First-principles data

crystal; space group; case; method; remark; result
MgZn3O4; P-4m2; -; GGA-PBEsol; without LO-TO splitting; ω_max(Γ) 595 cm^-1
W2RhAg; I4/mmm; -; vdW-DF-cx; -; atomic volume 15.1 A^3/atom
Ca2LaNbO6; I4/m; -; vdW-DF; doubtful; hole effective mass (harmonic mean over directions) 1.678 m_e
BeCuAgGeS4; I-4; on the lattice of BeCuAgGeSe4; HISS+SOC; -; computed smallest direct gap 1.694 eV
CaRu3SnGe; P-6m2; -; HSE; doubtful; lowest q = 0 optical phonon frequency ν_opt (minus sign if imaginary) 73.68 cm^-1
In4Al3P6Sb; Cm; -; r²SCAN; -; me* 0.13 m_e
Au3Zn; P4/mmm; -; BEEF-vdW; without LO-TO splitting; ω_max(Γ) 145 cm^-1
ZnSiAs2; R3m; -1% biaxial strain in the (11-20) plane; GGA-PBEsol; -; atomic volume 21.3 A^3/atom